Computed values

Cmcm ZrSi2(021) on C2/c SrGa4O7(110) by r2SCAN+rVV10 with HSE06 band edges (remark: this method failed a lab check: a barrier's change between two metals on one substrate) → n-SBH 0.380 eV, p-SBH 3.99 eV